Computed values

Pt₂CuAl [P4/mmm, #123], neutral platinum vacancy, 32-atom supercell, referenced to the pure elements by GGA-PBE → formation energy 1.90 eV
C54 titanium digermanide, neutral titanium vacancy, Ge-rich case, periodic cell with 36 atoms by GGA-PBEsol → formation energy 1.72 eV
GaAl₇N₈ [Pmm2, #25], neutral aluminum vacancy (site 2 of 5), 32-atom supercell, referenced to the pure elements by MACE-MPA-0 (machine-learned potential) → formation energy 8.32 eV
HfNBr, neutral Hf vacancy in a sheet, 24-atom cell, from the pure elements by SevenNet-l3i5 (machine-learned potential) → formation energy 9.90 eV